formula & space group & system & theory & remark & γ$_{surf}$ [J m-2] \\
\hline
tetragonal GaAu$_{2}$Y$_{3}$(110) & P4/mmm & 5.0-Å-thick slab & PET-OMat-S (machine-learned potential) & - & 0.89 \\
rocksalt ScAs(001) & Fm$\bar{3}$m & 16.2-Å-thick slab & SOGGA & - & 0.84 \\
orthorhombic IrTi$_{3}$O(110) & Cmcm & 5.7-Å-thick slab & HSE06 & doubtful: it includes the strain energy of another functional's geometry & 2.00 \\
Ga2GeSe & I-42d & (110) surface, 10.1 Å film & OFR2 & doubtful: it includes the strain energy of another functional's geometry & 0.65 \\
rhombohedral Cu$_{8}$Ag(0001) & R$\bar{3}$ & 18.8-Å-thick slab & PBEsol & - & 1.67 \\
orthorhombic PtPd$_{2}$Ge$_{2}$(100) & Cmc2$_{1}$ & 3.8-Å-thick slab & PET-MAD-S 1.6 (machine-learned potential) & - & 1.26 \\
hexagonal Al$_{3}$AuY$_{3}$Si$_{2}$(10$\bar{1}$0) & P$\bar{6}$2m & 12.0-Å-thick slab & SevenNet-l3i5 (machine-learned potential) & - & 1.13 \\
HfPtAl & P-62m & (10-10) surface, 12.3 Å film & MACE-MPA-0 (machine-learned potential) & - & 1.88 \\